Computed values

DFT (r2SCAN) run on low-density a-InGaZnO4 model with ρ = 5.24 g·cm⁻³, O atom (bonded to 2 In and 1 Ga; 3.20 Å from the defect) at an O vacancy holding two H (charge 0; as two H on metals; the missing O was bonded to 2 In and 2 Zn; nearest metals Zn at 2.1 Å, In at 2.2 Å, Zn at 2.6 Å, In at 3.2 Å and Ga at 3.4 Å) (remark: such values missed their lab check; a learned potential made the glass; includes a lasting rearrangement of the glass) finished: C_Q (e²qQ/h) of ¹⁷O = 3.42 MHz, electric field gradient asymmetry parameter = 0.87
DLPNO-CCSD(T)/CBS//B3LYP-D4 plus ωB97M-V/SMD solvation run on the aqueous cleavage of the Si-Si bond of SiH3-SiH3 (a cluster model of silicon) by water (helped by F⁻), 3 further explicit waters, etchant at 1 mol/L, direct path with no adduct (remark: this method missed its lab check; rough, as its top isn't a saddle) finished: largest free energy barrier at 25 °C measured from the reactants or any preceding minimum = 109.4 kJ mol⁻¹, log10 of the pseudo-first-order Eyring rate constant per bond in s⁻¹ at 25 °C and 1 mol/L etchant = -6.4
r2SCAN+rVV10 run on GeEt4 adsorbed on bare Cu(111), coverage 0.67 per nm², intact (remark: this method missed its lab check) finished: adsorption energy E_ads (negative = exothermic) = -0.85 eV
ωB97M-V//ωB97X-D3(BJ) run on gas-phase dissociation Mo(PhEt)(CO) → Mo(CO) + PhEt, PhEt: ethylbenzene (remark: not checked against measurements) finished: energy required to break the bond at T = 0 K = 2.80 eV